DFT results

| compound | symmetry | case | theory | E_vac − E_VBM [eV] |
|---|---|---|---|---|
| rhombohedral CrCl₃ | - | 2D form, thickness 1 layer | vdW-DF-cx | 6.64 |
| Ba2HgAsBi | Cmc21 | (100) surface, 4.8 Å film | r2SCAN meta-GGA | 2.54 |